Computed values

Nb2NaO4 (Pnnm); DFT-r2SCAN; net moment 0.0 μB per atom